| compound | space group | system | method | remark | result | experiment |
|---|---|---|---|---|---|---|
| B2 RuTi | Pm-3m | - | DFT-PBEsol | - | density of states within about 0.2 eV of the Fermi level 0.268 states/eV per atom; mean Fermi velocity 6.656 10⁵ m/s | - |
| wurtzite CdSe | - | under uniaxial strain of +3% in the [11-20] direction | DFT (LDA) | - | mean transverse strain -1.134 % | - |
| orthorhombic GeO6Si2 | C222 | - | PET-OMat-S+D3(BJ) (machine-learned potential) | - | volume 14.7 Å³ per atom | - |
| monoclinic S5TaV | Pm | - | PET-MAD-S 1.6 (machine-learned potential) | - | lowest optical phonon at the zone centre (negative if imaginary) 32.51 cm⁻¹ | - |
| rhombohedral AuInSeTe | R3m | under uniaxial strain of +1.6% in the [0001] direction | DFT-PBE | - | lattice constant a 4.531 Å; lattice constant c 22.04 Å; density 6.590 g/cm³; mean distance to the nearest neighbour 2.713 Å; shortest distance from Au to its first shell of neighbours 2.642 Å; longest distance from Au to its first shell of neighbours 2.642 Å | - |
| orthorhombic CoFe2Rh | Cmcm | under biaxial strain of +3% in the (001) plane | PET-OMat-S (machine-learned potential) | - | energy relative to the unstrained cell 20.37 meV/atom; mean in-plane stress, positive in tension 8.197 GPa | - |
| Ca3VSe4 | Pm-3m | - | DFT-r2SCAN | - | shear modulus (Hill average) 38.69 GPa; Young's modulus (Hill average) 94.42 GPa; largest spin moment on one atom 2.730 μB; Poisson's ratio (Hill average) 0.220; longitudinal speed of sound in a polycrystal 5.099 km/s; transverse speed of sound in a polycrystal 3.054 km/s | - |
| TaW2Nb | Pmmm | - | DFT-PBE | - | volume 17.0 Å³ per atom | - |
| monoclinic CoCu2Ni3Sn2 | Pm | under biaxial strain of +1.6% in the (010) plane | DFT-PBEsol | - | lattice constant a 4.681 Å; lattice constant b 4.164 Å; lattice constant c 5.332 Å; density 9.580 g/cm³; mean distance to the nearest neighbour 2.559 Å; shortest distance from Sn to its first shell of neighbours 2.613 Å | - |
| tetragonal CrN5Ti3Zr | I4mm | (001)-plane biaxial strain: -2.4%, cell clamped out of plane | r2SCAN+rVV10 | - | calculated band gap 0.00 eV | - |
| trigonal HgSeTe2Zn2 | P3m1 | under biaxial strain of +4.5% in the (10-10) plane | Stillinger-Weber (force field) | - | energy relative to the unstrained cell 29.15 meV/atom; mean in-plane stress, positive in tension 3.644 GPa | - |
| tetragonal BaO6Sc2Zr | P4/mmm | - | PBE0 | - | calculated smallest direct gap 3.391 eV | - |
| TiSiTe2 | Pmm2 | at 1.5 GPa | rev-vdW-DF2 | - | volume 24.0 Å³ per atom | - |
| tetragonal N3Sc2Y | I4/mmm | under biaxial strain of +0.8% in the (001) plane | PET-OMat-S (machine-learned potential) | - | volume 12.8 Å³ per atom | - |
| Y2Sc3InN6 | C2/m | - | PET-OMAD-S+D3(BJ) (machine-learned potential) | - | volume 12.1 Å³ per atom | - |
| rhombohedral AsPPbSn | R3m | - | PBE+D3(BJ) | - | density 5.533 g/cm³; mean distance to the nearest neighbour 2.593 Å; lattice constant a 4.120 Å; lattice constant c 26.45 Å; mean distance from the As site to its 3 nearest neighbours 2.668 Å | - |
| orthorhombic Hf3O8Zr | Amm2 | under biaxial strain of -0.75% in the (001) plane | DFT-PBE | - | volume 11.2 Å³ per atom | - |
| Ti | P6/mmm | - | DFT-r2SCAN | - | longitudinal speed of sound in a polycrystal 6.747 km/s; transverse speed of sound in a polycrystal 3.887 km/s; elastic Debye temperature 499.6 K | Ti (P63/mmc): longitudinal speed of sound = 6100 m/s (typical value), transverse speed of sound = 3125 m/s (298 K); Ti (α, A3, P63/mmc): Debye temperature = 415 K |
| orthorhombic O3SrTi | Amm2 | under biaxial strain of -1% in the (010) plane | DFT-PBE | - | energy relative to the unstrained cell 2.726 meV/atom; mean in-plane stress, positive in tension -3.361 GPa | - |
| tetragonal GeSc2Se2Te2 | I-4m2 | - | PET-OMAD-S (machine-learned potential) | - | formation energy -0.99 eV per atom | - |
| CsMnPdF5 | Imma | - | DFT-r2SCAN | - | magnetic moment 0.00 μB per atom | - |
| trigonal F6LiMnV | P321 | - | PBE+U | - | calculated gap between filled and empty bands at the mesh's k-points, which can be wider than the band gap (0 if under 0.1 eV) 2.61 eV | - |
| cubic AsNb | Fm-3m | - | DFT-PBE | - | density of states within about 0.2 eV of the Fermi level 0.926 states/eV per atom; mean Fermi velocity 5.190 10⁵ m/s; energy relative to the I41md structure 445.0 meV/atom | - |
| orthorhombic MoSe8TiW2 | Pmm2 | - | r2SCAN+D3(BJ) | - | lattice constant a 3.329 Å; lattice constant b 12.89 Å; lattice constant c 5.814 Å; density 7.607 g/cm³; mean distance to the nearest neighbour 2.529 Å; shortest distance from W to its first shell of neighbours 2.523 Å | - |
| WMo3N4 | Imm2 | - | DFT (LDA) | - | density of states within about 0.2 eV of the Fermi level 0.517 states/eV per atom | - |
| wurtzite MgO | - | under biaxial strain of +2% in the (11-20) plane | DFT-PBEsol | - | lowest optical phonon at the zone centre (negative if imaginary) 178.0 cm⁻¹; mean electronic relative permittivity 3.028 | unstrained MgO (Fm-3m): electronic permittivity = 2.95 (square of refractive index) |
| trigonal Ba2NbSbSe6 | P-3m1 | - | DFT-PBEsol | - | formation energy -1.05 eV per atom | - |
| trigonal GeSc4Te7 | P-3m1 | (0001)-plane biaxial strain: +1.6%, cell clamped out of plane | LAK | - | electron effective mass 0.73 electron masses | - |
| tetragonal AlGa2P3 | I-4m2 | - | DFT-r2SCAN | - | hole mass (harmonic mean over directions) 0.273 m_e | - |
| In2SSe | - | 2D sheet | DFT-r2SCAN | doubtful | electron affinity 4.26 eV | - |
| hexagonal S2Se2TaW | P-6m2 | - | PBE+D3(BJ) | - | lattice constant a 3.290 Å; lattice constant c 12.32 Å; density 8.439 g/cm³; mean distance to the nearest neighbour 2.500 Å | - |
| trigonal BIn2OZr4 | P-3m1 | at a pressure of 2 GPa | DFT-PBEsol | - | density of states at the Fermi level 0.439 states/eV per atom | - |